{"formula": "CH2CH* → C2H2* + H* on Ru(10-11)", "xc": "r2SCAN+rVV10//rev-vdW-DF2", "remark": "the same calculation in rev-vdW-DF2 missed its lab check", "barrier height from the adsorbed reactant to the transition state [eV]": 0.10}